Computed values

| Crystal | Space group | Case | Theory | Remark | Result |
|---|---|---|---|---|---|
| amorphous InGaZnO4 | - | O atom (bonded to 1 Ga and 3 Zn; 3.60 Å from the defect) at an O vacancy holding two H (charge 0; as two H on metals; the missing O was bonded to 1 Ga and 3 Zn; nearest metals Zn at 1.7 Å, Zn at 1.9 Å, Zn at 2.5 Å, Ga at 3.1 Å and In at 3.4 Å) | LAK on r2SCAN geometries | such values missed their lab check; a learned potential made the glass | ¹⁷O quadrupolar coupling constant C_Q -2.38 MHz |
| monoclinic HfO2 | P2_1/c, monoclinic | nitrogen substitutional on oxygen, O sublattice position coordinated by 4 Hf atoms, mean separation 2.20 Å, total spin magnetization 1 μB (charge state 0), 0 μB (charge state -1), metastable state of the 0 defect | r2SCAN | one charge is never the lowest (negative U); such barriers missed their lab check, and real ones can be far lower | classical activation energy for electron capture at charge 0, from the CC diagram 1.41 eV |
| W(NtBu)2(NMe2)2 adsorbed on Mo(110), with half a layer of O in threefold hollows (2×1) | - | coverage 0.55 per nm², intact | r2SCAN+rVV10 | - | q_ads (Bader, net) 0.27 e; change in work function on adsorption (ΔΦ) -1.13 eV |
| non-crystalline SiO2 with 4.1 surface OH per nm² | - | reaction O-H* + SiH3(NSi2H6) → O-SiH2(NSi2H6)* + H2 (first ligand exchange), 1.45 nm² surface cell | transition-state theory on r2SCAN+rVV10 | this method missed its lab check on barriers; one patch of a glass that a learned potential made | log k (base 10, s⁻¹) referenced to the adsorbed state, T = 300 °C 0.6; log k (base 10, s⁻¹) referenced to the adsorbed state, T = 400 °C 2.2 |
| GaAs (F-43m) at 6.25% Si occupancy of the Ga site (1.4×10²¹ Si atoms per cm³) | - | periodically repeated neutral dopants, lattice constants fixed at the undoped r2SCAN values, no SOC | r2SCAN | not checked against measurements | EV(doped) − EV(undoped) with the host cores aligned -0.113 eV; spectral weight retained by the valence band edge 98 %; silicon character of the valence band edge 0.7 %; shift of the conduction band minimum on doping, referenced to the host atomic cores -0.164 eV; fraction of spectral weight preserved at the conduction band edge 96 %; projection of the CBM state onto Si 4.3 % |
| C54 TiSi2(001) / 7.7 O atoms per nm² / bcc Mo(110) junction | - | bottom first and top last, 4:11 matched surface cells, strain ε_max = 2%, close-packed directions offset by 13° from each crystal to the one above, unit cell with a shortest and c longest | r2SCAN | an idealized interface; a lower structure may exist | average QTAIM (Bader) charge of the interlayer O atoms -1.47 e; shortest oxygen-silicon distance 1.67 angstrom; shortest oxygen-titanium distance 1.91 angstrom; shortest oxygen-molybdenum distance 3.21 angstrom |
| As on the Si site at the coincidence interface between tetragonal MoSi2(110) and Ti-terminated TiN(111) | - | most compressed Si site, solute density 1/0.71 nm⁻², coincidence cell 4:9, twist 0.1°, ε(TiN) = 0.9%, 0.6% | r2SCAN | not checked against measurements; an idealized interface, with no sites tried inside the TiN | E_seg vs. substitutional solute in bulk MoSi2 (E_seg < 0: segregation favored) -0.36 eV |
| Yb-doped monoclinic ZrO2 (P21/c) with Yb on 18.8% of cation sites and charge-compensating vacancies on 4.69% of O sites | - | stress-free, Zr26Yb6O61 SQS supercell, one configuration | PBEsol | not checked against measurements; the monoclinic phase is strongly distorted | shortest lattice parameter of the pseudocubic cell 5.186 angstrom; intermediate pseudocubic lattice parameter 5.193 angstrom; longest pseudocubic lattice constant 5.319 angstrom |
| dissociation step Mo(NH2)(HI)I(ad) → Mo(NH2)I(ad) + HI(ad) on β-Mo2N(001) with mixed Mo/N termination | - | - | harmonic transition-state theory on rev-vdW-DF2 | this method missed its lab check on barriers | log10 of the forward rate constant in s⁻¹ at 200 °C 9.4; log10 of the forward rate constant in s⁻¹ at 300 °C 10.0; log10 of the forward rate constant in s⁻¹ at 400 °C 10.4 |
| wurtzite AlN with Dy on 8.33% of the cation sites | - | stress-free, one quasi-random Al44Dy4N48 cell, uniform polarization reversal through the layered hexagonal structure | HSE06 on r2SCAN+rVV10 geometries | not checked against measurements | switching barrier Eb 220.5 meV per formula unit |
| gas-phase dissociation AlCl(NMe3) → AlCl + NMe3 | - | - | r2SCAN-D4//ωB97X-D3(BJ) | not checked against measurements | ΔE_diss(0 K) 0.66 eV |
| electron-induced heterolytic cleavage TaCl3Br2 → TaCl3Br⁺ + Br⁻ in the gas phase | - | - | r2SCAN-D4//ωB97X-D3(BJ) | not checked against measurements | 0 K thermochemical threshold energy 6.71 eV |
| β-Si3N4(0001) with 6.0 OH and 6.0 NH per nm² | - | reaction N-H* + Hf(NO3)4 → N-Hf(NO3)3* + HNO3, 1.50 nm² cell, gas at 10 Pa | transition-state theory on r2SCAN+rVV10 | this method missed its lab check on sticking probabilities; includes a surface proton's move; other bonds change too; the slab has a lower form; with estimated vibrations | log10(net TOF / s⁻¹) at 150 °C, without competing reactions -15.3; log10(net TOF / s⁻¹) at 250 °C, without competing reactions -10.1; log10(net TOF / s⁻¹) at 350 °C, without competing reactions -7.7; log10(net TOF / s⁻¹) at 450 °C, without competing reactions -7.0 |
| elementary step *CH3CH → *CH2CH + *H over Sc/Si-terminated ScSi(010) (lattice parameters ordered c < a < b) | - | - | RPBE//rev-vdW-DF2 | not checked against measurements | reaction energy for separately adsorbed reactants and products -0.41 eV |
| P + In system (two neutral atoms in free space) | - | lowest state found, impact parameter b = 0, vs. Ecm | scalar-relativistic MP2 | not checked against measurements | closest-approach distance at 1000 eV 0.556 angstrom; closest-approach distance at 3000 eV 0.3772 angstrom |
| amorphous TiO2 with 4.1 OH per nm² | - | reaction O-[C6H11]* + MoO2Cl2 → O-MoOCl2(O[C6H11])* at a full inhibitor layer of 3-hexyne (bound by hexyne + H* → C6H11*; 2.7 per nm²), 1.46 nm² cell, gas at 10 Pa | transition-state theory on rev-vdW-DF2//r2SCAN+rVV10 | not checked against measurements; an unconfirmed saddle; one patch of a glass that a learned potential made; the product can fall back, so it assumes a further step that takes 1 s; with estimated vibrations | log10(net TOF / s⁻¹) at 250 °C, without competing reactions -9.5; log10(net TOF / s⁻¹) at 400 °C, without competing reactions -10.4; log10(net TOF / s⁻¹) at 550 °C, without competing reactions -10.9 |
| IrAl | Pm-3m | P trapped at a vacancy of Al, P next to 8 Ir and 6 Al | PBEsol on rescaled r2SCAN geometries | not checked against measurements; the real crystal is probably full of vacancies, unlike this ideal one; the small cell strains the interstitial, raising its energy | binding energy of interstitial phosphorus to the vacancy excluding ZPE (positive for attraction) 4.81 eV; P–vacancy binding energy (relative to interstitial P, positive for attraction, with r2SCAN ZPE correction) 4.86 eV |
| Sb_Ti in Ti(0001) (site depth 2.2 Å) | - | - | RPBE on rescaled rev-vdW-DF2 geometries | the same calculation in rev-vdW-DF2 missed its lab check on pure metals; magnetic, but relaxed without spin | substitutional incorporation energy (Sb source: gaseous SbH3 minus 3/2 H2, Ti sink: crystalline Ti) -1.81 eV |
| gallium dangling bond back-bonded to three nitrogen atoms near the interface of SiO2 on polar GaN faces | - | 0.7 Å into the GaN from interface 1, the Ga face, (0001), of GaN against SiO2, total charge 0, reaction: among the atoms of Ga• + HCl, a step that breaks O-H and forms Ga-Cl | r2SCAN | one path at one site in one model; a more direct path may be much lower; a doubtful saddle; no saddle lies above both ends; the products have a lower arrangement; only H's modes are counted; not checked against measurements | zero-point vibrational energy (ZPVE) correction to the forward barrier height, with H -0.202 eV; change in forward barrier height due to zero-point energy, deuterated -0.143 eV; ZPE correction to the reverse activation energy (H) 0.000 eV; zero-point contribution to the barrier of the back reaction with deuterium 0.000 eV; ZPE correction to ΔE_rxn with ordinary hydrogen (protium) -0.202 eV; zero-point energy correction to the reaction energy, with deuterium -0.143 eV |
| gaseous SnMe2Cl2⁺ | - | doublet, cation of: dichlorodimethyltin | ωB97X-D3(BJ) | - | Hirshfeld charge on Sn 0.69 e; least positive q_Hirshfeld on one Me ligand 0.12 e; most positive Hirshfeld ligand charge q(CH3) 0.30 e; Hirshfeld (stockholder) charge of each Cl atom -0.06 e; net Hirshfeld spin population at the Sn site 0.14; lowest spin population on any one methyl ligand from Hirshfeld analysis 0.07 |
| polar orthorhombic (Pca21) HfO2 with La on 12.5% of the cation sites and compensating vacancies on 3.12% of the O sites | - | (001) film, 0% biaxial strain, Hf28La4O62 SQS cell, single domain, axis 1 = long axis, axis 3 ∥ P (fluorite reference) | r2SCAN | not checked against measurements | elastic tensor component C11 294 GPa; elastic tensor component C22 357 GPa; elastic tensor component C33 373 GPa; elastic tensor component C23 130 GPa; elastic tensor component C13 105 GPa; elastic tensor component C12 121 GPa |
| the gas-phase reaction Al(CH3CH(CH3)O)(CH3)2 + Si(NH2)(OSiH3)3 → Al(NHSi(OSiH3)3)(CH3CH(CH3)O)(CH3) + CH4 | - | second reactant: a molecular model of an amino group on oxide; surface modeled: silicon oxynitride | transition-state theory with Eckart tunneling on PBE0-D3(BJ)//ωB97X-D3(BJ) | not checked against measurements; overstated, as the saddle lies below the reactants | decadic logarithm of the reaction rate constant in cm³ per molecule per second at 100 °C in the high-pressure limit -17.6; decadic logarithm of the reaction rate constant in cm³ per molecule per second at 200 °C in the high-pressure limit -17.8; decadic logarithm of the reaction rate constant in cm³ per molecule per second at 300 °C in the high-pressure limit -17.9; decadic logarithm of the reaction rate constant in cm³ per molecule per second at 400 °C in the high-pressure limit -17.9 |
| an O vacancy near the interface of amorphous Al2O3 on amorphous InGa3Zn2O8 | - | 5.2 Å into the amorphous Al2O3 from interface 1, at a site bonded to 4 Al | HSE06 | one site in one model; one charge is only metastable; this method missed its lab check | Et − Ev (+1/0), a-InGa3Zn2O8 3.63 eV; (+1/0) charge transition level below the CBM of amorphous InGa3Zn2O8 -0.77 eV; Et − Ev (+1/0), a-Al2O3 3.28 eV; (+1/0) charge transition level below the CBM of amorphous Al2O3 2.16 eV |
| α-Al2O3 | R-3c, rhombohedral | silicon–vacancy complex (Si_Al–v_Al), q = +1, S = 3/2, approximately C3 symmetry | HSE06 | the ground state is unsure | integrated spin density summed over all Al sites -0.04 electrons; integrated spin density summed over all O sites 3.04 electrons; integrated spin density summed over all Si sites 0.00 electrons |